Calculated properties

Formula  Space group  System  Functional  Result
Ta$_{4}$NbW$_{5}$  P4/mmm  -  PET-OMat-S (machine-learned potential)  isotropic shear modulus μ (Hill approximation) 63.72 GPa; polycrystalline Young's modulus (Hill) 175.3 GPa; C11 335.4 GPa; C12 183.7 GPa; C13 183.8 GPa; C33 336.8 GPa
BaSrCo$_{4}$O$_{8}$  P$\bar{3}$  +3% strain along [0001], no Poisson relaxation  MACE-MPA-0 (machine-learned potential)  energy difference ΔE with respect to the unstrained lattice 5.271 meV/atom; applied uniaxial stress (σ > 0 for tension) 3.696 GPa
SnSb2O6  C2/c  -2.4% biaxial strain in the (001) plane, other dimensions held  r²SCAN  energy difference ΔE with respect to the unstrained lattice 15.07 meV/atom; half-trace of the in-plane stress tensor (compression negative) -7.851 GPa
YGeTeO$_{6}$  P312  -  WC  calculated energy band gap 0.00 eV
Nb$_{3}$FeCu  Fmmm  under biaxial strain of -0.75% in the (001) plane  r²SCAN  maximum first-shell bond length around niobium 3.200 Å; lattice strain perpendicular to the (001) planes 0.903 %
SiSn  I$\bar{4}$  under biaxial strain of +0.8% in the (001) plane  PBEsol  calculated minimum vertical band gap 0.692 eV
Hg2PoTe  P4/mmm  +2% uniaxial strain along [110]  r2SCAN+SOC  DOS near E$_{F}$ (about ±0.2 eV) 0.565 states/eV per atom; average v$_{F}$ 6.773 10⁵ m/s; energy difference ΔE with respect to the unstrained lattice 2.242 meV/atom; applied uniaxial stress (σ > 0 for tension) 1.112 GPa
TaHf$_{7}$N$_{4}$  P3m1  under biaxial strain of -0.8% in the (0001) plane  AM05  DOS near E$_{F}$ (about ±0.4 eV) 0.591 states/eV per atom
Ta$_{6}$PtAl  Pm$\bar{3}$  same cell size and shape as V$_{6}$PtAl  MACE-MPA-0 (machine-learned potential)  isotropic shear modulus μ (Hill approximation) 161.7 GPa; polycrystalline Young's modulus (Hill) 433.6 GPa; C11 781.5 GPa; C12 290.5 GPa; C44 121.5 GPa; Hill-averaged Poisson ratio 0.341
Ga3Al2N3As2  Cm  -  r²SCAN  ΔE$_{f}$ -0.56 eV/atom
SiSb$_{4}$S$_{7}$  P$\bar{3}$m1  -  r2SCAN+rVV10  crystallographic density D$_{x}$ 4.423 g/cm^3; average nearest-neighbour interatomic distance 2.668 Å; lattice parameter along the a axis 3.850 Å; unit cell dimension c 21.62 Å; average first-shell bond length around the S site 2.743 Å
Ca$_{2}$LaIn$_{9}$  I4/mmm  I4/mmm site ordering, fraction of unlike pairs = 67%  r²SCAN  ΔE$_{f}$ -0.46 eV/atom